Computed values

Task: estimate the DFT-PBE result for a (11-20) slab of WC-type ZrTe (film 11.4 angstroms in thickness).
Answer: work function φ 3.64 eV